Calculated properties

Task: estimate the r²SCAN+rVV10 result for 4H-SiC(000-1), with one H on each top C atom, after replacing 6.1 H per nm² by Br (0.98 nm² cell) (remark: on the hexagonally stacked one of this polytype's two terraces; this method missed its lab check on level shifts).
Answer: shift of the vacuum level from the unmodified surface (against the potential deep in the slab) 1.68 eV

Task: estimate the DD-PBE0 on HSE06 geometries result for N_O–Ti_In in bixbyite In2O3 (charge +1, spin 1/2, on the In site with 6 O at a mean 2.19 Å, about C1 symmetry, nucleus: In with 5 O at 2.18 to 2.21 Å and 1 N at 2.28 Å, 2.28 Å from the atom with the most spin) (remark: this charge is never the stable one).
Answer: quadrupole coupling eQVzz/h of ¹¹⁵In 168 MHz and net spin on the atom (in its Voronoi cell) -0.002 electrons

Task: estimate the hybrid DFT (HSE06) result for the Pt_Si–H complex near the Si(001)/SiO2 interface (3.6 Å into the Si from interface 1) (remark: one site in one model).
Answer: net spin moment (charge state +1) 0.00 μB

Q: What does r²SCAN+rVV10 give for the reaction Ta-O + HCl → Ta-Cl + H-O of one molecule with one Ta-O bond in a-Ta2O5 (at one 1.92 Å bond picked for a low product, with the attacked Ta bonded to 5 O, and the leaving O to 2 Ta at an angle of 132° to the bond) (remark: a learned potential made the glass; the molecule splits at another bond first; the attacked bond doesn't fully break)?
A: The calculated gap of the cell at Γ (in the product) is 3.66 eV.

Q: What does B2GP-PLYP-D3(BJ)//ωB97X-D3(BJ) give for the gas-phase dissociative electron attachment e⁻ + Mn(CF3)(CO)5 → Mn(CF3)(CO)4⁻ + CO (remark: not checked against measurements)?
A: The thermochemical threshold energy at 0 K is -1.27 eV.

Task: estimate the LAK on r²SCAN geometries result for an H atom (neighbours In at 1.83 Å (which has 4 O), In at 1.91 Å (5 O); nearest O at 2.88 and 2.95 Å) at an O vacancy holding one H (charge -1; as H on metal; the missing O was bonded to 3 In; nearest metals In at 1.8 Å, In at 2.0 Å, In at 3.0 Å, In at 3.5 Å and Zn at 3.5 Å) in amorphous In-Zn-O with In:Zn = 2:1 (remark: such values missed their lab check, which had only other elements; a learned potential made the glass; it may ionize in a larger cell; metals trap two of the electrons, and in HSE06 such forms are almost never as stable as charge +1; includes a lasting rearrangement of the glass).
Answer: quadrupole coupling C_Q of ²H 0.080 MHz and field-gradient asymmetry η 0.04

Q: What does r²SCAN+rVV10//rev-vdW-DF2 give for the elementary step Ru(acac)2(CO)2* → Ru(CH3C(O)CHC(CH2)O)(acac)(CO)2* + H* on Ru(0001) with 15.7 Zn nm⁻² preadsorbed (1.59 nm² cell, acac: acetylacetonate) (remark: the same calculation in rev-vdW-DF2 missed its lab check on clean surfaces' barriers; it binds differently on the clean surface)?
A: The energy of the transition state less that on the clean surface, both relative to the gas is 4.33 eV.

Task: estimate the DFT (r2SCAN) result for an In atom (bonded to 4 O; 3.58 Å from the defect) at an O vacancy with one H 2.2 Å away (charge -1; as H on metal; the missing O was bonded to 2 In and 1 Zn; the metals nearest to the vacant site are Zn at 1.7 Å, In at 2.0 Å, In at 2.4 Å, Zn at 2.9 Å and Ga at 3.5 Å) in amorphous In-Ga-Zn-O (In:Ga:Zn = 2:1:2) (remark: not checked against measurements; a learned potential made the glass; metals trap two of the electrons, and in HSE06 such forms are almost never as stable as charge +1; without the cell's charged background, about 0.2 eV higher per unit of positive charge; with the core hole its sign may differ).
Answer: initial-state In 1s binding-energy shift (relative to its element's mean in the defect-free film) 0.07 eV and initial-state In 1s binding-energy shift (relative to the same atom without the defect) 0.39 eV

Task: estimate the HISS result for the Al_Hf defect in ordered Hf0.5Zr0.5O2 [Pc, monoclinic] (net spin 2 μB at charge +1 and 1 μB at charge 0) (remark: the same atoms are lower as another defect; such values missed their lab check).
Answer: emission width at 0 K (electron capture at charge +1) 0.53 eV

Q: What does DFT (r2SCAN) give for the 11 non-hydroxyl O atoms (those within 4 Å of the defect) at interstitial H (charge -1; as a hydroxyl; nearest metals Ga at 2.5 Å, Zn at 2.7 Å, Ga at 2.8 Å, Zn at 2.9 Å and In at 2.9 Å) in amorphous In-Ga-Zn-O (In:Ga:Zn = 1:3:6) (remark: not checked against measurements; a learned potential made the glass; metals trap two of the electrons, and in HSE06 such forms are almost never as stable as charge +1; includes a lasting rearrangement of the glass; without the cell's charged background, about 0.2 eV higher per unit of positive charge)?
A: The mean initial-state O 1s binding-energy shift (relative to the same atoms without the defect) is 0.00 eV.

Task: estimate the harmonic transition-state theory on rev-vdW-DF2 result for the reaction H2* → 2 H* on I-precovered (4.9 nm⁻²), Al/Rh-terminated RhAl(110) (1.01 nm² cell) (remark: this method missed its lab check on clean surfaces' barriers).
Answer: log10 of the forward rate constant in s⁻¹ (200 °C) 13.0, log10 of the forward rate constant in s⁻¹ (300 °C) 13.1, log10 of the forward rate constant in s⁻¹ (400 °C) 13.1, log10 of the backward rate constant in s⁻¹ (300 °C, per site at unit coverages) 8.7 and log10 of the reaction probability per collision from the gas (300 °C, if the layer doesn't block it) -0.9

Q: What does optB88-vdW//rev-vdW-DF2 give for an atomic Cl adsorbate on the Si termination of TaSi2(10-12) after preadsorption of Br to an areal density of 7.9 atoms/nm² (1.53 nm² cell) (remark: the same calculation in rev-vdW-DF2 missed its lab check on clean surfaces; the surface itself rearranges; the layer rearranges into a lower form than its reference; may include a further rebuilding of the surface)?
A: The adsorption energy (negative if bound) is -2.77 eV and the change in adsorption energy from the clean surface (positive if weaker) is 0.80 eV.

Task: estimate the DFT-PBEsol result for a coherent, periodic (111) multilayer of perovskite-phase BaTiO3 and BaSnO3 (2 and 2 cation planes in turn, stress-free, space group R-3m) (remark: not checked against measurements).
Answer: lowest zone-center optical phonon (40-atom cell, no LO-TO splitting) 37 cm-1 and highest zone-center optical phonon (40-atom cell, no LO-TO splitting) 756 cm-1

Q: What does hybrid DFT (HSE06) give for Li on Zn's site next to Li on Zn's site in wurtzite ZnO [P63mc] (in its lowest form at each charge) (remark: not checked against measurements)?
A: The relaxation volume (charge -1, Fermi level at the valence band top) is -3.0 Å³, the relaxation volume (charge -1, Fermi level at the conduction band bottom) is -5.6 Å³, the slope of the formation energy with tensile biaxial strain in the (001) plane (charge -1, Fermi level at the valence band top) is 37 meV/%, the slope of the formation energy with tensile strain under uniaxial stress along [100] (charge -1, Fermi level at the valence band top, minimum over orientations) is 9 meV/% and the slope of the formation energy with tensile strain under uniaxial stress along [100] (charge -1, Fermi level at the valence band top, maximum over orientations) is 13 meV/%.

Task: estimate the BEEF-vdW on rev-vdW-DF2 geometries result for an ordered monolayer of the carboxylic acid C7HF5O2 (R-COOH → RCOO* + ½ H2, R = pentafluorophenyl) on bare Cu(100) surface (2.63 molecules per nm², 1 per cell) (remark: not checked against measurements).
Answer: reaction energy per molecule (from the uncoated surface and the gas, negative if favourable) -1.04 eV and work function of the uncoated surface 4.74 eV

Q: What does PBE0-D3(BJ)//ωB97X-D3(BJ) give for the pre-reaction complex of the gas-phase protolysis Pt(CH3)(OH)(CO)2 + H2O → Pt(OH)2(CO)2 + CH4 (singlet) (remark: not checked against measurements)?
A: The enthalpy at 298 K relative to the separated reactants is -31.9 kJ/mol.

Q: What does LAK on r²SCAN geometries give for an O atom (bonded to 1 In and 3 Zn; 3.69 Å from the defect) at an O vacancy (charge +2; the missing O was bonded to 2 In and 1 Ga; nearest metals Ga at 1.8 Å, In at 2.4 Å, In at 2.6 Å, Zn at 3.2 Å and In at 3.5 Å) in amorphous In-Ga-Zn-O (In:Ga:Zn = 5:1:6) (remark: such values missed their lab check; a learned potential made the glass)?
A: The quadrupole coupling C_Q of ¹⁷O is 3.01 MHz.

Q: What does HSE06-D3(BJ)//r²SCAN+rVV10 give for the etch step *GaBr2 + Br2(g) → *GaBr2-Br + Br (on 1 P), where Br is shared with Ga (Br2 splitting its Br-Br bond; once the site has reacted with 2 Br2) on clean GaP(110) surface (1.25 nm² cell) (remark: not checked against measurements)?
A: The adsorption energy before reaction (negative if bound) is -0.93 eV and the reaction energy (from the separated reactants to the product) is -2.88 eV.

Task: estimate the PBEsol on HSE06 geometries result for an O vacancy with added 2 H (charge +4; 0.2 Å into the amorphous SiO2 from the interface; nearest its centre are H at 0.9 Å, O at 1.7 Å and O at 1.8 Å) in a stack of amorphous SiO2 on amorphous InGaZnO4 (model 2) (remark: atoms' shifts narrowly missed their lab check; one small model of the interface; atoms move off their sites; the passivant doesn't stay bonded at the defect).
Answer: initial-state In 3d binding-energy shift caused by the defect (one atom 3.9 Å from the defect's centre) 0.97 eV, initial-state O 1s binding-energy shift caused by the defect (one atom 4.3 Å from the defect's centre) 0.84 eV, initial-state Zn 2p binding-energy shift caused by the defect (one atom 4.4 Å from the defect's centre) 1.02 eV, initial-state O 1s binding-energy shift caused by the defect (one atom 4.8 Å from the defect's centre) 2.11 eV, initial-state In 3d binding-energy shift caused by the defect (one atom 4.8 Å from the defect's centre) 1.16 eV and initial-state O 1s binding-energy shift caused by the defect (one atom 4.9 Å from the defect's centre) 2.14 eV

Q: What does HSE06 (relaxed in HSE06) give for the F-for-O substitution in amorphous Ga-Zn oxide with 1 Ga to every 2 Zn (remark: a learned potential made the glass; not checked against measurements; a lower hop is often missed; one hop doesn't show how mobile it is; the sites that gave a value needn't be typical)?
A: The standard deviation over sites of the lowest single-hop barrier (charge +1, F moves to another place) is 0.43 eV.

Q: What does rev-vdW-DF2//r²SCAN+rVV10 give for the reaction Y* + Al(C2H5)3(g) → [1 Al in Y's place]* + Y(C2H5)3(g) at a top Y atom (originally bonded to 5 O) on bare bixbyite-type Y2O3(111) (1.94 nm² cell) (remark: not checked against measurements)?
A: The reaction energy of the conversion is 3.11 eV.

Task: estimate the LAK on r²SCAN geometries result for an O atom (bonded to 2 In and 2 Ga; 3.81 Å from the defect) at interstitial H (charge -1; as H on metal; nearest metals Ga at 1.6 Å, In at 2.0 Å, Ga at 2.7 Å, In at 2.7 Å and Ga at 3.3 Å) in amorphous In-Ga oxide (In:Ga = 1:1) (remark: such values missed their lab check; a learned potential made the glass; usually not the lowest form at this charge).
Answer: quadrupole coupling C_Q of ¹⁷O 3.33 MHz

Q: What does PBEsol on r²SCAN geometries give for the In_i defect in TaTiN2 [I41/amd, tetragonal] (an ordered alloy) (remark: not checked against measurements; it pushes an atom of Ti off its site)?
A: The solution energy (against bulk In) is 13.01 eV.

Q: What does r²SCAN+rVV10 give for the reaction Sc* + 3 F* + 3 H2O(g) → Sc vacancy + Sc(OH)3(g) + 3 HF(g) at a top Sc atom (originally bonded to 5 F) on ScF3(100) at its fivefold site (1.62 nm² cell) (remark: this method missed its lab check on which materials etch; includes a rearrangement of the surface; the vacancy's form may be peculiar to r2SCAN+rVV10)?
A: The overall reaction energy per atom removed is 7.32 eV.